First-principles data

clean amorphous InGaZnO4 surface, Ga atom (bonded to 3 Cl, and to 2 O of the surface) of intact adsorbed GaCl3, areal coverage of 0.86 per square nanometer by r2SCAN+rVV10 (remark: one small patch, and a learned potential made the glass; partly dissociated, with a bond stretched by over 18%) => d_min(Ga–Cl) 2.15 Å, length of the longest gallium–chlorine bond 2.52 Å, minimum Ga–O bond distance to the substrate 1.91 Å, longest Ga–O(surf) bond length 1.97 Å, vertical offset Δz from the highest non-H atom of the pre-adsorption surface 0.1 Å
α-cristobalite SiO2(101) surface with 4.9 single silanol groups per nm², Ga atom (bonded to 3 Cl, and to O of the surface) of intact adsorbed GaCl3, areal coverage of 0.61 per square nanometer by r2SCAN+rVV10 => d_min(Ga–Cl) 2.12 Å, length of the longest gallium–chlorine bond 2.16 Å, Ga–O bond length to the surface 2.00 Å, vertical offset Δz from the highest non-H atom of the pre-adsorption surface 1.8 Å